{"compound": "pristine C54 TiSi₂(001)", "system": "surface Ti atom (bonded to 8 Si, and to F of the adsorbate; 0.2 Å above the adsorbate-free surface's top heavy atom; one of 2 alike) beside reacted SF4 (split into S (on Si and Ti), 3 × F (on Ti) and F (on Si and Ti)), surface concentration Γ = 0.64 nm⁻²", "method": "r2SCAN+rVV10", "remark": "the thin slab distorts; the surface is metastable, as it has a lower form; other products may be lower", "distance from Ti to its nearest bonded Si neighbour [Å]": 2.63, "length of the longest titanium–silicon bond [Å]": 2.85, "bond length between surface Ti and adsorbate F [Å]": 1.79}